DFT results

| Compound | Case | Theory | Remark | Reactive adsorption energy from the gas (negative if exothermic) [eV] |
|---|---|---|---|---|
| Pt(MeCp)Me3 adsorbed on bare GaN(10-10) | coverage 1.01 per nm², reacted: split into PtC8H13 (on Ga and N) and CH3 (on Ga), 4 Pt-C bonds opened | RPBE-D3//r²SCAN+rVV10 | not checked against measurements; other products may be lower | -2.52 |